DFT results

hexagonal NbTe (space group P6_3/mmc, No. 194) | PET-OMAD-S (machine-learned potential) | bulk modulus B_0 124 GPa